PET-OMAD-S (machine-learned potential) run on MgGeO3 (C2/m), (001) surface, 11.5 Å film finished: surface energy = 1.38 J m-2